PET-OMat-S (machine-learned potential) gives Hf₂ZrTiWN₅ [Imm2] (remark: doubtful: the cell and its end members may not have kept one structure) a formation energy referenced to the Imm2 phases of Hf₂ZrTi₂N₅ and Hf₂ZrW₂N₅ of 4.416 meV/atom.